PET-MAD-S 1.6 (machine-learned potential) run on Hg₈S₃Se₄Te (No. 123) (remark: without LO-TO splitting) finished: highest Γ-point phonon frequency = 222 1/cm
WC run on WMo2TaO8 (P2/m) finished: average DOS within approximately ±0.4 eV of the Fermi level = 0.431 states/eV per atom